DFT results

AsSeS [Fdd2] by r2SCAN meta-GGA -> E_form -0.08 eV per atom
Cd2AuGaO4 [C2/m] by r2SCAN meta-GGA -> E_form -1.16 eV per atom
LiVTcO4 [Cm] by r²SCAN+U -> E_form -2.19 eV per atom
Tl2Te5 [C2/m] by r²SCAN+rVV10 -> E_form -0.15 eV per atom
RbSc2O3F [P21/m] by r²SCAN+rVV10 -> E_form -3.48 eV per atom
NaCo2Ge2 [I4/mmm] by r2SCAN meta-GGA -> E_form -0.06 eV per atom
KAg3Se2 [C2/m] by DFT (PBE) -> E_form -0.42 eV per atom
YbCrAs [P4/nmm] by r2SCAN meta-GGA -> E_form -0.86 eV per atom